First-principles data

At the r2SCAN+rVV10 level, tantalum nitride (10-10) [P-62m] covered by ytterbium disilicide (10-11) shows a work of separation of 3.42 J/m^2 and a smallest cross-interface atomic separation of 2.28 Å.
At the r2SCAN+rVV10 with HSE06 band edges level, a vanadium(110) contact to monolayer molybdenum disulfide (remark: the sheet didn't stay whole; this method failed a lab check: a barrier's change between two contacts, against spectra) shows an n-type SBH of 0.902 eV and a p-type SBH of 1.18 eV.
At the r2SCAN+rVV10 level, R-3m AgInO2(01-12) on Fm-3m NaF(100) shows a work of separation of 0.775 J/m^2, a smallest cross-interface atomic separation of 2.18 Å and an interface dipole of 2.04 eV.
According to HSE06 with spin–orbit coupling, the junction between Si0.25Ge0.75 and germanium on a (110) Ge substrate has a conduction-band offset (Ge minus Si0.25Ge0.75) of 0.0309 eV, a valence-band offset (Si0.25Ge0.75 minus Ge) of -0.165 eV, a theoretical band gap of Si0.25Ge0.75 of 0.850 eV and a theoretical band gap of Ge of 0.716 eV.
At the r2SCAN+rVV10 level, cuprous oxide (110) covered by copper niobium sulfide (110) shows a work of separation of 0.960 J/m^2, a smallest cross-interface atomic separation of 1.89 Å and an interface dipole of -0.727 eV.
At the r2SCAN+rVV10 level, cubic cadmium sulfide (110) covered by niobium ditelluride (20-1) (remark: this method failed a lab check: work of separation) shows a work of separation of 0.264 J/m^2.
According to HSE06 with spin–orbit coupling, the junction between cadmium selenide and magnesium telluride on a (001) Zn0.5Cd0.5Te substrate has a conduction-band offset (MgTe minus CdSe) of 1.81 eV, a valence-band offset (CdSe minus MgTe) of -0.0382 eV, a theoretical band gap of CdSe of 1.25 eV and a theoretical band gap of MgTe of 3.02 eV.
At the r2SCAN+rVV10 with HSE06 band edges level, the triclinic HZO(001) [baddeleyite (001)]/barium hexafluorostannate (10-10) heterojunction shows a valence-band offset (HfZrO4 minus BaSnF6) of 3.62 eV and a conduction-band offset (HfZrO4 minus BaSnF6) of 1.24 eV.
At the r2SCAN level, monoclinic Fe8Co2Ga (C2/m) shows a magnetic moment per atom of 2.27 μB/atom.
According to r2SCAN+rVV10, P-3m1 La2O2S(0001) on Fm-3m Rb2SnCl6(111) has a work of separation of 0.434 J/m^2, a smallest cross-interface atomic separation of 2.78 Å and an interface dipole of 0.545 eV.
At the r2SCAN level, Zn3Ti deposited on hafnium oxide (remark: a learned potential made the glass; this method failed a lab check: effective work function on HfO₂) shows a Φm,eff of 3.72 eV.
According to r2SCAN+rVV10, nickel disilicide (111) covered by copper dialuminide (211) has a work of separation of 2.17 J/m^2, a smallest cross-interface atomic separation of 2.40 Å and a Φ(CuAl2) − Φ(NiSi2) of -0.405 eV.